According to rev-vdW-DF2, SiMe3Cl adsorbed on Ru(0001), with a full layer of H in fcc hollows (non-dissociative adsorption, θ = 0.99 nm⁻²) (remark: not checked against measurements) has an adsorption energy (negative if bound) of -0.37 eV.
At the HSE06 ΔSCF on r2SCAN geometries level, an O atom (neighbours In at 2.08 Å (which has 6 O), In at 2.16 Å (5 O), In at 2.26 Å (5 O), In at 2.26 Å (6 O)) in amorphous indium gallium zinc oxide with an atomic ratio of In:Ga:Zn = 2:1:1 (defect-free, melt-quenched sample 3) (remark: not checked against measurements; a learned potential made the glass) shows a core-level O 1s binding-energy shift (relative to its element's mean in the defect-free film) of 0.18 eV.
According to HSE06 on r2SCAN geometries, a Ga atom (bonded to 4 O; to 5 O without the defect; 3.51 Å from the defect) at an O vacancy holding one H (charge +1; as H on metal; the missing O was bonded to 1 Ga and 3 Zn; nearest metals Zn at 1.7 Å, Zn at 1.8 Å, Zn at 2.6 Å, Ga at 3.2 Å and Ga at 3.2 Å) in amorphous Ga-Zn oxide (Ga:Zn = 1:1) (remark: such values missed their lab check; a learned potential made the glass; includes a lasting rearrangement of the glass) has a quadrupole coupling C_Q of ⁷¹Ga of -22.7 MHz.
According to r2SCAN+rVV10, the band of the O-H stretch of hydrogen-bonded OH bonded to Hf and Si (one mode per cell) at the reacting site after the step O-H* + HfBr4 → O-HfBr3* + HBr on α-cristobalite SiO<sub>2</sub>(101) slab bearing 4.9 single silanols (≡Si-OH) per square nanometer of surface (supercell cross-section 1.6 nm²) (remark: not checked against measurements; the product may have lower forms) has an infrared intensity (per cell, field normal to the surface) of 0.5 km/mol.